With r²SCAN, we obtain for the (013) facet of YPdCu intermetallic (Pmma, #51) a work function of 3.55 eV. Calculations on the (301) facet of Ta8Zn intermetallic (I4/mmm, #139) with r²SCAN yield a work function of 4.76 eV. With r²SCAN, we obtain for the (132) facet of CaSc5Pd6 intermetallic (Cmmm, #65) a work function of 3.44 eV. Calculations on the (001) surface of Pr2CoGa4Si2 (I4/mmm) (no spin) with r²SCAN yield a work function of 2.61 eV. With r2SCAN+rVV10, we obtain for the (010) surface of Y6GaTe3Se2 (C2/m) a work function of 2.81 eV. Calculations on the (111) facet of Ta3In intermetallic (Pm-3n, #223) with r²SCAN yield a work function of 4.06 eV. Calculations on the (201) facet of Mn2Al2Ge (manganese aluminum germanide) (C2/m, #12) with r²SCAN yield a work function of 4.35 eV. With r²SCAN, we obtain for the (01-12) facet of Lu2FeAl3 intermetallic (R-3m, #166) a work function of 3.65 eV. Calculations on the (111) facet of Ho3Cu7Si4 (holmium copper silicide) (C2/m, #12) with r²SCAN yield a work function of 3.52 eV. Calculations on the (102) facet of Er5Tl3 intermetallic (I4/mcm, #140) with r2SCAN+rVV10 yield a work function of 3.67 eV. With r²SCAN, we obtain for the (101) surface of PrBeN (Cmcm) a work function of 2.58 eV. Calculations on the (20-21) facet of CaAl5 intermetallic (P6/mmm, #191) with r2SCAN+rVV10 yield a work function of 3.58 eV. Calculations on the (081) facet of V5B6 (vanadium boride) (Cmmm, #65) with r2SCAN+rVV10 yield a work function of 4.81 eV. With r²SCAN, we obtain for the (130) surface of Os2Ir (Cmcm) a work function of 5.23 eV. Calculations on the (10-10) facet of CsMo3Te3 (cesium molybdenum telluride) (P6_3/m, #176) with r2SCAN+rVV10 yield a work function of 2.87 eV. With r²SCAN, we obtain for the (100) facet of TbCoC2 (terbium cobalt carbide) (Amm2, #38) (no spin) a work function of 2.19 eV. With r²SCAN, we obtain for the (211) surface of ZrRhSi2 (Pnma) a work function of 4.27 eV. With r2SCAN+rVV10, we obtain for the (001) facet of SrLaPt intermetallic (Pnma, #62) a work function of 2.55 eV. With r²SCAN, we obtain for the (100) surface of Ti4MoCo (Cmmm) a work function of 4.32 eV. In experiments on HfSi2 (Cmcm), the work function is 4.51 eV (298 K). With GGA-PBEsol, we obtain for ZrSi2-type hafnium disilicide(131) surface a work function of 4.39 eV. Calculations on the (510) facet of Cu13Ge2 (copper germanide) (C2/m, #12) with r²SCAN yield a work function of 4.84 eV. When VO2 (P21/c) is measured, the work function is 4.81 eV. Calculations on vanadium(IV) oxide(60-1) surface (C2, #5) with r²SCAN yield a work function of 4.99 eV. With r²SCAN, we obtain for the (011) facet of La2Pd3Au4 intermetallic (Fmmm, #69) a work function of 3.75 eV. Calculations on the (041) surface of Y3Pd2Ag3 (Cmcm) with r2SCAN+rVV10 yield a work function of 3.37 eV.